Calculated properties

When the orthorhombic FeAlF5 (100) surface in Immm (7.2 Å film) is calculated with GGA-PBEsol, the electron affinity χ is 4.44 eV. When tetragonal Rb2AgInBrCl5 in I4mm is calculated with revPBE+D3(BJ), the formation enthalpy is -1.50 eV per atom. We ran r2SCAN meta-GGA on a two-dimensional crystal of ZrCl and found that its electron work function is 3.78 eV. We ran MACE-MPA-0 (machine-learned potential) on a neutral H interstitial in CaNiZnP2 in I-4m2 (25-atom cell, from the pure elements) and found that its ΔEf is 0.87 eV. When orthorhombic Ta2NbC3 in Fmmm is calculated with GGA-PBE, the lattice constant a is 4.477 Å, the unit cell dimension b is 4.478 Å, the c lattice constant is 13.43 Å, the calculated density is 12.11 g/cm³, the average distance from each atom to its closest neighbor is 2.223 Å and the mean nearest-neighbour (NN) distance of niobium for a coordination number of 6 is 2.245 Å. We ran DFT-LDA on the (11-20) surface of Li4AuCuSb2 in R3m (9.0 Å film) and found that its ionization potential is 3.43 eV. We ran GGA-PBEsol on the rhombohedral CdHgSeTe (11-20) surface in R3m (4.5 Å film) and found that its electron affinity χ is 3.88 eV. When Va_S^0 in trigonal WMoSTe3 in P3m1 (24-atom cell, from the pure elements) is calculated with rev-vdW-DF2, the ΔEf is 3.66 eV.